compound & space group & system & theory & remark & result \\
\hline
HCl* → Cl* + H* on CO-precovered Ir(111) (5.8 CO/nm²) & - & A = 1.03 nm² & RPBE//rev-vdW-DF2 & the reactant is unbound in this method, so this means little & activation energy from the adsorbed reactant 0.24 eV \\
w-aluminum nitride & - & carbon-on-aluminum substitution, charge 0, spin 1/2, about Cs symmetry, nucleus: N with 1 C at 1.48 Å and 3 Al at 1.94 to 2.03 Å, 1.48 Å from the atom with the most spin & r²SCAN on HSE06 geometries & in a test radical the isotropic part was over 25% off the all-electron value & isotropic hyperfine parameter A$_{iso}$ of ¹⁴N -0.43 MHz; b(¹⁴N) in A∥ = a + 2b 1.81 MHz \\
loss of H⁻ from FSO3H on gas-phase electron attachment to leave neutral OSFO2 & - & parent molecule: fluorosulfonic acid & ωB97M-V//ωB97X-D3(BJ) & not checked against measurements & thermodynamic threshold energy at 0 K 3.93 eV \\
In-Ga-Zn oxide (amorphous, 3:1:2 metal atomic ratio) & - & In atom (bonded to 5 O; 3.53 Å from the defect) at an O vacancy holding one H (charge -1; as H on metal; the missing O was bonded to 2 In, 1 Ga and 1 Zn; nearest metals Ga at 1.9 Å, Zn at 1.9 Å, In at 2.1 Å, In at 2.3 Å and In at 3.7 Å) & LAK on r²SCAN geometries & such values missed their lab check, which had only other elements; a learned potential made the glass; metals trap two of the electrons, and in HSE06 such forms are almost never as stable as charge +1 & C_Q(¹¹⁵In) -265 MHz \\
ScAgSn & P$\bar{6}$2m & geometry optimized at the r²SCAN level & HSE06 + Boltzmann transport with a constant relaxation time & the same calculation in r2SCAN missed its lab check on Hall coefficients for a constant mean free path; so anisotropic that a polycrystal's value can lie far from the mean & low-field Hall coefficient R$_{0}$ for H ∥ a at T = 295 K -15.3 ×10⁻¹⁰ m³/C; R$_{H}$ (ordinary, B → 0, B ∥ c, T = 295 K, negative if electron-like) 72.3 ×10⁻¹⁰ m³/C; direction-averaged initial slope dρ_H/dB of the ordinary Hall resistivity at 295 K (negative if electron-like) 13.9 ×10⁻¹⁰ m³/C \\
inverse perovskite Ba$_{3}$PbO & - & geometry optimized at the r²SCAN level & r²SCAN + Boltzmann transport with a constant relaxation time & this method missed its lab check on Hall coefficients for a constant mean free path; without dispersion, so weakly bound layers or chains may lie too far apart; its Fermi surface is small, so slight doping could change this greatly; it has a gap, or nearly one, in some functional, so may be no metal; the mean Hall coefficient's sign depends on the scattering that is assumed; may not be converged & ordinary R$_{H}$ at 295 K (low-field limit, negative if electron-like) 349 ×10⁻¹⁰ m³/C \\
In-Ga-Zn oxide (amorphous, 1:4:1 metal atomic ratio) & - & O vacancy (charge +1; the missing O was bonded to 3 In and 1 Ga; nearest metals Ga at 1.9 Å, In at 2.3 Å, In at 2.6 Å, In at 2.6 Å and Ga at 3.2 Å) & DFT-HSE06 & not checked against measurements; a learned potential made the glass & energy relative to the average of the two neighboring charge states (positive if this form is never stable) 1.00 eV \\
HfF$_{4}$ surface with (100) orientation & - & reaction Hf* + 4 F* + 3 Al(CH3)3(g) → Hf vacancy + HfF(CH3)3(g) + 3 AlF(CH3)2(g) at a top Hf atom (originally bonded to 6 F), cell area 1.52 nm² & RPBE//r²SCAN+rVV10 & r2SCAN+rVV10 missed its lab check on which materials etch & overall reaction energy per atom removed 1.64 eV \\
zinc blende SiGe & - & cobalt-on-silicon substitution, ordered compound, not a random alloy, M$_{tot}$(q = 0) = 1 μB, M$_{tot}$(q = -1) = 2 μB & HISS & may be a broken-symmetry spin state; such values missed their lab check & relaxation energy in charge state 0, from the equilibrium geometry of charge state -1 0.10 eV; S$_{HR}$ in charge state 0, from the geometry of charge state -1 5.4; effective harmonic phonon energy of the q = 0 potential energy curve in the 0/-1 configuration coordinate diagram 18 meV; relaxation energy in charge state -1, from the equilibrium geometry of charge state 0 0.12 eV; S$_{HR}$ in charge state -1, from the geometry of charge state 0 5.9; effective harmonic phonon energy of the q = -1 potential energy curve in the 0/-1 configuration coordinate diagram 19 meV \\
gas-phase dissociation FeCp(OH)⁺ → FeCp + OH⁺ & - & - & ωB97M-V//ωB97X-D3(BJ) & not checked against measurements; a ground state's spin is unsure; spin-contaminated & D(0 K) 9.65 eV \\
monoclinic hafnia & - & cobalt-on-hafnium substitution, charge +2, spin 3/2, about C1 symmetry, nucleus: Co with 6 O at 1.84 to 1.97 Å, part of the defect and with the most spin & DFT-HSE06 & transition-metal guests' couplings missed their lab check; a lower, rearranged state exists; the ground state is unsure; the orbital term is left out, and may be large & ⁵⁹Co Fermi contact coupling constant -51.4 MHz; ⁵⁹Co dipolar hyperfine term A$_{dip}$ (A$_{∥}$ = A$_{iso}$ + 2A_dip) -64.5 MHz \\
non-crystalline Si$_{3}$N$_{4}$ with 4.3 surface NH$_{2}$ and 4.3 surface NH per square nanometer & - & thiophene adsorbed, supercell area of 1.16 nm² & transition-state theory on r²SCAN+rVV10 & not checked against measurements; one patch of a glass that a learned potential made; the slab has a lower form & Arrhenius activation energy for molecular desorption (250 °C) 0.44 eV; log10 of the desorption prefactor of the molecularly adsorbed species in s⁻¹ at 250 °C 15.7; log10 k$_{des}$ (k$_{des}$ in s⁻¹) for desorption of the intact molecule at 150 °C 10.4; log10 k$_{des}$ (k$_{des}$ in s⁻¹) for desorption of the intact molecule at 250 °C 11.4; log10 k$_{des}$ (k$_{des}$ in s⁻¹) for desorption of the intact molecule at 350 °C 12.1; log10 k$_{des}$ (k$_{des}$ in s⁻¹) for desorption of the intact molecule at 450 °C 12.5 \\
InGaZnO$_{4}$ (amorphous, low density, 5.53 g/cm³) & - & O atom (bonded to 1 In, 1 Ga and 1 Zn; 2.81 Å from the defect) at an O vacancy holding one H (charge +1; as H on metal; the missing O was bonded to 2 In and 1 Zn; nearest metals In at 2.1 Å, In at 2.1 Å, Zn at 2.7 Å, Zn at 3.6 Å and Zn at 3.6 Å) & DFT-r2SCAN & such values missed their lab check; a learned potential made the glass & C_Q(¹⁷O) 5.32 MHz; electric field gradient asymmetry parameter 0.47 \\
4H-SiC & P63mc & Al on C's site, 4H polytype, hexagonal (h) C site, charge -1, no free-carrier scattering, averaged over directions & r²SCAN + T-matrix and Boltzmann transport & this method missed its lab check on dopants that give free carriers; the defect's scattering is probably a little low; rough, as it's largely extrapolated to long waves & lattice thermal conductivity (LTC) with 1 × 10^21 defects/cm^3 at room temperature 91.2 W/m·K \\
substrate-free cubic CeO$_{2}$ film (Fm-3m fluorite phase, (110) orientation, 8 cation layers) & - & 2 O replaced by NH on each surface per 42 Å² cell & r²SCAN+rVV10 & not checked against measurements & cation sublattice layer spacing L1–L2 (L1 at the surface, both faces averaged) 1.755 Å; cation sublattice layer spacing L2–L3 (L1 at the surface, both faces averaged) 1.991 Å; cation sublattice layer spacing L3–L4 (L1 at the surface, both faces averaged) 1.883 Å; cation sublattice layer spacing L4–L5 (L1 at the surface, both faces averaged) 1.944 Å \\
gas-phase reaction [Bi(OMe)3]2 → 2 Bi(OMe)3 & - & - & a collision-limit estimate on ωB97M(2)//PBE0-D3(BJ) & not checked against measurements & log10 k$_{∞}$ (s⁻¹), upper bound, 200 °C 10.0; log10 k$_{∞}$ (s⁻¹), upper bound, 300 °C 11.7; log10 k$_{∞}$ (s⁻¹), upper bound, 400 °C 12.9 \\